When the reaction GeH4 → GeH3* + H* (with the H going to the surface's O, opening one of the surface's Si-O bonds) on dehydrated a-SiO2 (1.4 free OH nm⁻², strained and exposed Si) (1.45 nm² cell, gas at 10 Pa) is calculated with transition-state theory on r2SCAN+rVV10 (remark: this method missed its lab check on sticking probabilities; one patch of a glass that a learned potential made; the slab has a lower form), the Arrhenius activation energy of the reaction from the adsorbed state at 250 °C is 1.22 eV, the base-10 logarithm of the Arrhenius A factor for reaction from the adsorbed precursor state in s⁻¹ at 250 °C is 12.0, the log10 of the first-order rate constant for reaction of the adsorbed species, in s⁻¹, at 250 °C is 0.2, the log10(k_−1/s⁻¹) for the reverse step at 250 °C is -5.6 and the base-10 logarithm of the reactive sticking coefficient, 250 °C is -11.9.